Computed values

Calculations on ordered In$_{0.5}$Al$_{0.25}$Ga$_{0.25}$P$_{0.5}$Sb$_{0.5}$ (Pm) with HSE06 hybrid DFT yield an energy of formation of -0.29 eV per atom.
Calculations on intermetallic HfMoSn (I4/mmm) with r2SCAN+SOC yield an energy of formation of -0.17 eV per atom.
With PET-OMat-S (machine-learned potential), we obtain for Al$_{2}$B$_{4}$AsP$_{3}$Sb$_{2}$ (Cm) an energy of formation of 0.01 eV per atom.
With vdW-DF2, we obtain for Al$_{2}$NP (P3m1) an energy of formation of -0.99 eV per atom.
With MS2, we obtain for AlGeP (P3m1) an energy of formation of -0.45 eV per atom.
Calculations on intermetallic CoRh$_{2}$Ni$_{3}$Zn$_{6}$ (Immm) with optB88-vdW (remark: doubtful: it includes the strain energy of another functional's geometry) yield an energy of formation of -0.25 eV per atom.
Calculations on Rb2MgZnSTe2 (Cm) with r2SCAN meta-GGA yield an energy of formation of -1.17 eV per atom.
Calculations on BiSbSeTe$_{2}$ (P2/m) with PBEsol+D3(BJ) yield an energy of formation of -0.23 eV per atom.